{"compound": "BiRu2O6", "space_group": "P-31m", "system": "(0001) surface", "method": "r2SCAN+rVV10", "surface formation energy [J/m^2]": 0.8}